Q: What does DFT-r2SCAN give for Pd1 Si1 Sr1 (P2₁3, cubic)?
A: The volume is 23.2 Å³ per atom.

Task: estimate the DFT-r2SCAN result for a neutral Ru vacancy (V_Ru) in Ba1 Ru2 Sb2 (I4/mmm, tetragonal) (Ru-rich chemical potentials).
Answer: formation energy 0.16 eV

Q: What does the study of a defect (r²SCAN, against HSE06's band edges) give for a Cu dopant on an Y site (Cu_Y) in M'-yttrium tantalate (P2/c, monoclinic)?
A: The defect's formation energy in mid-gap, under the growth that favours it is 0.98 eV.

Task: estimate the DFT-r2SCAN result for Se at an interstitial site (Seᵢ) in Ti₂InN MAX phase (remark: with one N atom pushed out of its site).
Answer: volume that one added Se atom takes up 33.1 Å³